{"compound": "individual niobium adatom on the surface of monolayer 1T-ZrS2", "method": "transition-state theory on rev-vdW-DF2 with r2SCAN+rVV10's prefactor", "remark": "the same calculation in r2SCAN+rVV10 missed its lab check on barriers", "surface-diffusion hop rate per path, lowest-barrier direction, 25 °C [s⁻¹]": 2.1e-08, "surface-diffusion hop rate per path, lowest-barrier direction, 100 °C [s⁻¹]": 0.00027, "surface-diffusion hop rate per path, lowest-barrier direction, 250 °C [s⁻¹]": 13, "surface-diffusion hop rate per path, lowest-barrier direction, 400 °C [s⁻¹]": 5300}
{"compound": "perovskite CaTiO3 with 1 Bi for Ca and 1 Li for Ca in 8 formula units", "system": "lowest arrangement found, stress-free, space group Pm, pseudocubic axes a ≤ b ≤ c", "method": "PBEsol on r2SCAN+rVV10 geometries", "remark": "not checked against measurements", "a-axis Born effective charge averaged over the O atoms [e]": -3.11, "mean oxygen dynamical effective charge along the b axis [e]": -3.08, "mean oxygen Born dynamical charge along c [e]": -2.96}
{"compound": "slab of Pca2_1 ZrO2(111) in contact on both sides with the (111) surface of short-circuited gold electrodes", "system": "6 cation planes thick, fcc Au strained to fit the film, abrupt single-domain model, polarization counted from cubic fluorite, at the interface that the polarization points toward", "method": "r2SCAN+rVV10", "remark": "not checked against measurements; the electrode is strained by up to 6.8%; an electrode reconstructed", "vertical distance between the outermost film cations and the electrode's surface plane [Å]": 3.22, "corrugation of the electrode plane nearest the film [Å]": 1.10, "net charge of the nearer electrode half by Bader partitioning, normalised to interface area [e/nm²]": -1.20, "average Bader charge per O atom in the film's outermost O layer [e]": -1.30, "maximum height of the film's O atoms above its outermost cation plane [Å]": 0.83}
{"compound": "clean h-La2O3(0001) surface", "system": "C atom (bonded to O and 2 C, and to O of the surface) of intact adsorbed hexafluoroacetylacetone (enol), coverage 0.83 per nm²", "method": "PBEsol ΔSCF on r2SCAN+rVV10 geometries", "remark": "its lab check passed, but had no case like this; a little less sure, as it converged slowly", "C 1s BE (vs. E_vac of the adsorbate-free surface, one-point calibration to experiment) [eV]": 293.03}
{"compound": "OH-terminated bixbyite In2O3(111) with a bridging OH density of 3.4 nm⁻²", "system": "surface O atom (bonded to 2 In, and to Hf of the adsorbate; 0.4 Å below the adsorbate-free surface's top heavy atom) beside reacted Hf(NMe2)4 (turned into C8H25HfN4 (with H from the slab, on In and O)), coverage 0.56 per nm²", "method": "r2SCAN+rVV10", "remark": "other products may be lower", "d_O-In [Å]": 2.23, "length of the O-Hf bond to the adsorbed species [Å]": 2.18}
{"compound": "a free-standing (100) film of 6 cation layers cut from polar orthorhombic (Pca21) ZrO2", "system": "polar axis c, 1×2 cell, bare, doped with 1 Nb for Zr and 1 N for O per 51 Å² cell, dopants in the second cation layer", "method": "PBEsol on r2SCAN+rVV10 geometries", "remark": "not checked against measurements", "E_sol, Nb from monoclinic NbON, monoclinic ZrO2 given off [eV per Nb]": 0.430, "doping-induced change in the vacuum level difference (dopant-side surface minus opposite surface) [eV]": -0.14}
{"compound": "Ge dangling bond bonded to two Si atoms and one Ge atom near the interface between SiO2 and fully relaxed Si0.5Ge0.5(001)", "system": "0.9 Å into the Si0.5Ge0.5 from interface 1, total charge 0, reaction: Ge• + NH3 → Ge-NH2 + H", "method": "LC-ωPBE", "remark": "one path at one site in one model; the bonds that change differ from those named; the released atom ends up bonded, not free; not checked against measurements", "reverse reaction barrier [eV]": 0.22}
{"compound": "MoS2", "space_group": "P63/mmc", "system": "2H polytype, in shear on (0001) along [2-1-10], other stresses relaxed", "method": "r2SCAN+rVV10", "d(Mo–S) of the most stretched bond at shear strain γ = 0% [Å]": 2.404, "d(Mo–S) of the most stretched bond at shear strain γ = 1.4% [Å]": 2.404, "d(Mo–S) of the most stretched bond at shear strain γ = 3.5% [Å]": 2.405, "d(Mo–S) of the most stretched bond at shear strain γ = 5.2% [Å]": 2.405, "d(Mo–S) of the most stretched bond at shear strain γ = 6.1% [Å]": 2.405, "d(Mo–S) of the most stretched bond at shear strain γ = 7% [Å]": 2.405}
{"compound": "beta-Ga2O3", "space_group": "C2/m", "system": "Hf on Ga's site next to Mg on Ga's site, charge +1, spin 1/2, on the Ga site with 6 O at a mean 2.00 Å and the Ga site with 6 O at a mean 2.00 Å, about C1 symmetry, nucleus: Hf with 6 O at 1.97 to 2.18 Å, part of the defect, 4.8 Å from the atom with the most spin", "method": "r2SCAN on HSE06 geometries", "spin density integrated over the atom's Voronoi cell [electrons]": 0.000}
{"compound": "4H-SiC", "space_group": "P63mc", "system": "Al-Si pair (Al_Si–Si_C), on the quasi-cubic site of C and the quasi-cubic site of Si, net spin 1 μB at charge 0 and 0 μB at charge -1", "method": "hybrid DFT (HSE06)", "remark": "the pair isn't bound at some charges; such values missed their lab check", "PL FWHM (0 K, electron capture, initial charge 0) [eV]": 0.40, "full width at half maximum of the emission band at 0 K for hole capture at charge -1 [eV]": 0.38}
{"compound": "MgAl2O4 spinel", "system": "Ce at the Mg position (Ce_Mg), with the pure elements as reservoirs", "method": "rev-vdW-DF2 with HSE06 band edges", "remark": "not checked against measurements", "defect formation energy E^f for a mid-gap Fermi level [eV]": 1.44, "q minimizing the formation energy E_f(q) at EF = Eg/2 above the VBM [e]": 1}
{"compound": "exchange reaction SiH2I2(g) + Al(C2H5)3(g) → SiH2ICH2CH3(g) + Al(C2H5)2I(g)", "method": "ωB97X-D3(BJ)", "reacting Si-I bond length in reactant 1 [Å]": 2.41, "Si-I Mayer BO (reacting bond, reactant 1)": 1.18, "atomic charge of Si in the first reactant from Hirshfeld population analysis [e]": 0.24, "Al–C interatomic distance for the bond undergoing reaction in the second reactant [Å]": 1.96, "Mayer bond order of the second reactant's reacting aluminum–carbon bond": 1.03, "Hirshfeld charge of the aluminum atom in the second reactant [e]": 0.57}
{"compound": "conversion of Ga(OH)2(NHGaCl2(H2O))(H2O) into GaCl2(OOH)(H2O) and Ga(OH)2(NH2)(H2O) by reaction with H2O2 in water", "system": "undissociated molecules at 1 mol/L in pure water, no explicit solvent", "method": "ωB97M-V/C-PCM//B3LYP-D4", "remark": "checked against only a few measurements", "G(products) − G(reactants) at 25 °C [kJ mol⁻¹]": 17.4}
{"compound": "amorphous Si3N4 surface bearing 4.3 fluorine atoms and 4.3 NH groups per square nanometer", "system": "etch step (*N)2SiF2 + ClF3(g) → (*N)SiF3 + *N(ClF2) (ClF3 breaking the Si-N back bond; once the site has reacted with 1 HF), at the Si that starts bonded to F at 1.58, F at 1.58, N at 1.72 and N at 1.74 Å, whose 1.72 Å bond breaks, 1.16 nm² cell", "method": "HSE06-D3(BJ)//r2SCAN+rVV10", "remark": "not checked against measurements; its edge-sharing tetrahedra may be unusually reactive; one patch of a glass that a learned potential made; one site of one small amorphous model; the surface is metastable, as it has a lower form", "energy of the product state with respect to the non-interacting reactants [eV]": -2.02}
{"compound": "the reaction TiCpCl3* → TiCl3* + (Cp)* on Al-terminated γ-TiAl(110) precovered with 5.8 C2H5 per nm²", "system": "1.37 nm² cell", "method": "r2SCAN+rVV10//rev-vdW-DF2", "remark": "the same calculation in rev-vdW-DF2 missed its lab check on clean surfaces' barriers; the surface itself rearranges; the energy of spin polarization is rev-vdW-DF2's; the layer rearranges into a higher form than its reference, and a lower one may exist; may include a further rebuilding of the surface; only an estimate, as no saddle converged; the slab's lower magnetic state isn't used", "Ea from the adsorbed reactant [eV]": 4.05, "energy of the activated complex relative to the reactant in the gas phase [eV]": 3.44}
{"compound": "(CH3)3CNH2 adsorbed on Mo(110) precovered with 8.0 Cl per nm²", "system": "1.12 nm² cell", "method": "rev-vdW-DF2", "remark": "the layer rearranges into a higher form than its reference, and a lower one may exist", "closest N(ads)–Mo(surf) contact [Å]": 2.39, "largest C-C bond length inside the adsorbate [Å]": 1.54, "C-N bond length of the adsorbed species [Å]": 1.52}